Simulation summary

When Ru diffusion along the Σ11 (113)[1-10] symmetric tilt grain boundary in fcc Rh is calculated with PBEsol (remark: the same calculation in r2SCAN missed its lab check; not relaxed in its magnetic state), the energy of the Ru–vacancy pair on the Rh lattice sites above the Ru ground-state configuration there is 1.73 eV.